| Crystal | Space group | Case | Functional | Result |
|---|---|---|---|---|
| RhIn₂ | Fm-3m, cubic | - | WC | lowest optical phonon at the zone centre (negative if imaginary) 143.6 cm⁻¹ |
| HgNO2 | P21/c | at 6 GPa | DD-RSH-CAM+SOC | calculated band gap 2.70 eV |
| Sc₂GaN₃ | P-3m1, trigonal | -0.5% equibiaxial strain in (0001) | DFT (PBEsol) | energy relative to the unstrained cell 0.957 meV/atom; mean in-plane stress, positive in tension -2.590 GPa |
| ZrZn₂Ge | P4/mmm, tetragonal | - | PET-MAD-S 1.6 (machine-learned potential) | bulk modulus 106 GPa |